- zinc blende CdTe, arsenic-indium pair (As_Te–In_Cd), in the q = 0 charge state: r2SCAN meta-GGA average partial charge from Bader analysis of 3 cadmium atoms 3.3 Å away from the defect center 0.58 e, average partial charge from Bader analysis of 3 tellurium atoms 3.6 Å away from the defect center -0.61 e, average partial charge from Bader analysis of 5 tellurium atoms 4.8 Å away from the defect center -0.60 e, average partial charge from Bader analysis of 3 tellurium atoms 5.7 Å away from the defect center -0.60 e, average partial charge from Bader analysis of 2 cadmium atoms 6.0 Å away from the defect center 0.60 e